Computed values

MgCd2Te3 (Cc), (010) surface, ending in MgCdTe2 over MgCdTe2, from the bulk band edges | r²SCAN+rVV10 | electron affinity 3.96 eV
HgBeTe₂(110) (#122), Te-terminated, with HgBe beneath, from the bulk band edges | r²SCAN+rVV10 | electron affinity 3.79 eV
VTe₄(100) (#124), Te-terminated, with Te and V beneath, from the bulk band edges | HSE06 | electron affinity 4.46 eV
C₂₄H₂₂Na₂O₁₂P₄(010) (#2), O-terminated, with H, H, C (out of CO) and O beneath, from the bulk band edges | HSE06 | electron affinity 3.32 eV